| Compound | Space group | Case | Functional | Remark | Result |
|---|---|---|---|---|---|
| Ta2NbN3 | P-62c | Hf substituting for Ta (6-fold site), 1 in 12 | DFT-PBE | doubtful: it includes the strain energy of another functional's geometry | substitution energy -1.49 eV |
| Ge<sub>2</sub>SiC | No. 160 | (11-20) face, 8.8 Å thick | DFT-PBEsol | - | work function 4.53 eV |
| B13C2 | R-3m | - | DFT-r2SCAN | - | density of states within about 0.4 eV of the Fermi level 0.196 states/eV per atom |
| As2Sb2Se2STe3 | P-1 | - | r2SCAN+D3(BJ) | - | energy of mixing from As2Sb2S3Te3 and As2Sb2Se3Te3 in the C2/m structure 3.680 meV/atom |
| 2H-cadmium diiodide | - | two-dimensional (2D) nanosheet, 1L | DFT-PBE | - | hole mass (harmonic mean over directions) 0.743 m_e |
| LaSH | No. 129 | (1 0 0) face, 12.2 Å thick | HSE06@PBE | - | ionization energy 4.26 eV |
| Sn<sub>2</sub>Ta<sub>2</sub>O<sub>7</sub> | No. 227 | - | PBE0 | - | calculated band gap 2.98 eV |
| MgFeB<sub>4</sub> | No. 191 | - | DFT (LDA) | - | magnetic moment 0.41 μB per atom |